DFT results

| compound | symmetry | system | functional | remark | average DOS within approximately ±0.4 eV of the Fermi level [states/eV per atom] |
|---|---|---|---|---|---|
| Pt3Cu8 intermetallic | C2/m | - | HSE06 | doubtful: the k-mesh, or the interpolation on it, may be too coarse | 0.220 |
| orthorhombic Cu2GeSe3 | - | zinc on the copper site, Zn doping level: 10% | HISS | - | 0.088 |
| Ti2Ir6B | P4/mmm | neutral B vacancy, 36-atom cell | GAM | - | 0.414 |
| Sc3Ru2Pt intermetallic | P-3m1 | neutral vacant platinum site, 36 atoms per supercell | HSEsol | - | 0.396 |
| hafnium titanium nickel germanide Hf2TiNi4Ge4 | Immm | neutral germanium antisite on the nickel site, 33 atoms per supercell | HSEsol | - | 0.316 |
| strontium gold germanide Sr5Au4Ge | P4/mmm | barium on the strontium site (site 3 of 3), 1/20 substitution | HISS | - | 0.485 |
| Zr2WMoC4 | P2/m | neutral Zr-on-Mo antisite, 32-atom cell | SOGGA | - | 0.314 |
| yttrium silicide Y2Si3 | C2/m | - | r2SCAN | - | 0.274 |
| Mg5Pd4In4 | I4/m | - | HSE06 | - | 0.237 |
| Y2AuCu4Ga3 | P-4m2 | - | WC | - | 0.530 |
| La3Cu4Zn7 intermetallic | C2/m | neutral vacant zinc site (next to 3 Cu and 5 Zn), 28 atoms per supercell | r2SCAN | - | 0.568 |
| hafnium indium telluride Hf2InTe4 | P2/m | neutral vacant tellurium site (5-fold site), 28 atoms per supercell | r2SCAN+SOC | - | 0.411 |
| Pt9In2Bi intermetallic | P4/mmm | neutral bismuth antisite on the indium site, 24 atoms per supercell | HSE06 | - | 0.305 |
| MgHfNi4 intermetallic | F-43m | neutral hafnium antisite on the magnesium site, 24 atoms per supercell | LDA | - | 0.757 |
| La2PdAgGe2 | P-6m2 | neutral La vacancy, 24-atom cell | PBEsol | - | 0.728 |
| HfTiIr2Co2Zn2 | P-4m2 | neutral Ir vacancy, 32-atom cell | r2SCAN | - | 0.350 |